Simulation summary

r²SCAN gives AuSnSb (P213) a V/N of 24.9 A^3/atom.

DFT-LDA predicts that Ti3Nb2Al2 (R-3m) has a V/N of 16.1 A^3/atom.

GGA-PBEsol predicts that Zn3CdS4 (Pm) has a V/N of 20.5 A^3/atom.

r²SCAN predicts that Zn5Se2Te3 (Imm2) has a V/N of 26.1 A^3/atom.